Calculated properties

oxygen vacancy in amorphous In–Sn–O (In:Sn = 1:1) (averaged over sites, Fermi level at EC, chemical potential from ½O2) was studied in DFT-HSE06 (remark: a learned potential made the glass; not checked against measurements; some of its traps are shallow in r2SCAN, and may ionise in a larger cell), where its formation energy in charge state 0 equals 2.98 eV.

CH3CHCH* dissociating to CH3CCH* + H* on Al/Cu-terminated η2-CuAl(001) (b < c < a) was studied in r2SCAN+rVV10//rev-vdW-DF2 (remark: not checked against measurements), where its energy of reaction with all species adsorbed separately equals 0.33 eV.

Within LAK on r2SCAN geometries, a Ga atom (bonded to 4 O; 3.84 Å from the defect) at an O vacancy holding two H (charge +2; as one H on metal and a hydroxyl; the missing O was bonded to 1 In, 1 Ga and 1 Zn; nearest metals Ga at 2.0 Å, In at 2.2 Å, Zn at 2.2 Å, Ga at 3.2 Å and Ga at 3.8 Å) in non-crystalline In–Ga–Zn oxide with [In]:[Ga]:[Zn] = 1:4:1 (remark: such values missed their lab check; a learned potential made the glass) is found to have a ⁷¹Ga QCC (C_Q) of 9.7 MHz.

Within DFT (LDA), wurtzite-structure GaN containing 12.5 at.% magnesium and 12.5 at.% germanium relative to total cations (fully relaxed, one Ga36Mg6Ge6N48 SQS, uniform switching through the layered hexagonal (P6_3/mmc) structure) (remark: the same calculation in r2SCAN+rVV10 missed its lab check; real films switch at far lower fields) is found to have a forward-switching intrinsic Ec, from the steepest gradient of the energy–polarization path of 39.2 MV/cm and an Ec (intrinsic, max. path slope, backward) of 39.3 MV/cm.